{"compound": "clean InSb(110)", "system": "neutral P atom on Sb's site, 1.80 nm² cell", "method": "r2SCAN+rVV10", "avg. P-host bond length (top atomic layer) [angstrom]": 2.55, "mean P–host bond length with P one atomic layer below the topmost layer [angstrom]": 2.60, "mean P–host bond length d_avg at a site in the third atomic layer [angstrom]": 2.62, "d̄_P-host, fourth atomic layer [angstrom]": 2.60, "average P–host bond length for P in the sixth atomic layer [angstrom]": 2.60}